Simulation summary

Interstitial H in 3R-MoS2 (space group R3m) (in the growth that favours it most, with chemical potentials relative to the elements of -0.71 eV for H) was studied in r2SCAN+rVV10 with HSE06 band edges (remark: a lower state may be missing; not checked against measurements), where its E_f(q = +1, EF = E_VBM) equals 1.33 eV, its E_f(q = 0, EF = E_VBM) equals 2.28 eV, its E_f(q = -1, EF = E_VBM) equals 3.42 eV and its defect formation enthalpy with the Fermi energy at midgap equals 2.04 eV.
Ge on Ga's site in α-Ga2O3 (space group R-3c) (in the growth that favours it most, with chemical potentials relative to the elements of 0 eV for Ge and -0.97 eV for Ga) was studied in r2SCAN with HSE06 band edges (remark: not checked against measurements), where its E_f(q = +1, EF = E_VBM) equals -3.05 eV and its defect formation enthalpy with the Fermi energy at midgap equals -0.73 eV.
A Pd_{i} center in 2H-tungsten diselenide (at the chemical-potential limit giving the lowest formation energy, Δμ(Pd) = -0.07 eV (elemental reference)) was studied in r2SCAN+rVV10 with HSE06 band edges (remark: a lower state may be missing; the defect may not keep this charge in a larger cell; not checked against measurements), where its E_f(q = +2, EF = E_VBM) equals 2.04 eV and its E_f(q = +1, EF = E_VBM) equals 1.80 eV.
Within r2SCAN with HSE06 band edges, a Zr_{B} center in cubic BN (boron nitride) (space group F-43m) (at the chemical-potential limit giving the lowest formation energy, Δμ(Zr) = -1.92 eV, Δμ(B) = -0.64 eV (elemental references)) (remark: not converged with the cell's size; not checked against measurements) is found to have an E_f(q = +1, EF = E_VBM) of 6.99 eV, an E_f(q = 0, EF = E_VBM) of 11.86 eV, an E_f(q = -1, EF = E_VBM) of 18.06 eV and a defect formation enthalpy with the Fermi energy at midgap of 9.88 eV.